ZrRu3Al2 (#65) was studied in DFT-r2SCAN, where its incompressibility equals 207 GPa.